Task: estimate the r2SCAN result for monoclinic C₁₀Ca₃Y₂ [C2/m].
Answer: difference in %R between polarizations (λ = 633 nm) 36 points, average interband ε2 from 800 to 2500 nm 12.8, spectrally averaged (700–1350 nm) volume-normalised absorption of a small nanosphere in water 30.2 μm² per μm³ and spectrally averaged (400–700 nm) volume-normalised absorption of a small nanosphere in water 18.5 μm² per μm³

Q: What does r2SCAN give for the (10-10) surface of ε-NbN [P63/mmc]?
A: The work function φ is 3.3 eV.
Experimentally, NbN (phase not stated) has a work function of 3.92 eV.

Task: estimate the HSE06 result for Ti5O9(SO4) [P-1].
Answer: calculated energy gap 4.3 eV

Task: estimate the r2SCAN+rVV10 result for tetragonal Ag₆GeO₈Se [I4₁/amd].
Answer: cell volume per atom 14 Å^3/atom

Q: What does r2SCAN give for Ti8C3N4 [C2/m]?
A: The bulk elastic modulus is 256 GPa.

Task: estimate the r2SCAN result for orthorhombic O₂₀Sn₇Ti₃ [Cmmm].
Answer: electronic contribution to the dielectric constant 4.80, lowest optical phonon frequency at Γ 76 1/cm and max. Gamma-point phonon frequency (incl. LO/TO splitting) 773 1/cm

Task: estimate the Boltzmann equation in r2SCAN result for cubic Gd₂O₇Si₂ [Fd-3m] (temperature: 300) (remark: without scattering by spins).
Answer: avg. lattice thermal conductivity (LTC) at 300 K with the r2SCAN meta-GGA 5.9 W m⁻¹ K⁻¹, minimum principal component of κph(300 K) from the BTE at the r²SCAN level 5.86 W m⁻¹ K⁻¹ and ratio of κL in the most conductive direction to that in the least conductive at 300 K (Boltzmann transport, r²SCAN) 1.00

Task: estimate the strained cells' levels (r2SCAN, without spin-orbit coupling) result for orthorhombic HgP₂ [Pna2₁] (temperature: 600, bands: hse06, carriers: holes, doping: 19).
Answer: hole deformation potential Ξh 2.2 eV

Task: estimate the r2SCAN result for AlBO3 [C2/m] (temperature: 300).
Answer: c-axis lattice thermal conductivity at 300 K from the Boltzmann transport equation with r2SCAN 54.92 W m⁻¹ K⁻¹

Task: estimate the HSE06 result for monoclinic Se₂TeZn₃ [Cc].
Answer: calculated energy gap 2.3 eV

Q: What does r2SCAN give for monoclinic O₈Ra₂Si₂Zr [C2/m]?
A: The calculated density is 5.51 g/cc, the energy relative to competing phases is 26 meV/atom and the cohesive energy (E_coh) is 6.38 eV per atom.

Q: What does r2SCAN give for Li2Zn4O5 [I-4]?
A: The cell volume per atom is 11 Å^3/atom.

Q: What does r2SCAN give for tetragonal Al₁₁Co₁₃ [P4/mmm]?
A: The bulk elastic modulus is 184 GPa.

Q: What does r2SCAN give for rhombohedral BrIZr [R3m]?
A: The calculated density is 5.63 g/cc, the energy relative to competing phases is 43 meV/atom and the cohesive energy (E_coh) is 3.99 eV per atom.

Task: estimate the r2SCAN with the gap of HSE06, with independent particles result for Ag2NbSbO6 [R3].
Answer: thin-film extinction coefficient (k) at λ = 193 nm 0.76 and real part of the film's complex refractive index at 193 nm 2.28

Q: What does r2SCAN give for orthorhombic BrCaI₃NaRb [Pnma] (temperature: 300)?
A: The c-axis lattice thermal conductivity at 300 K from the Boltzmann transport equation with r2SCAN is 0.21 W m⁻¹ K⁻¹.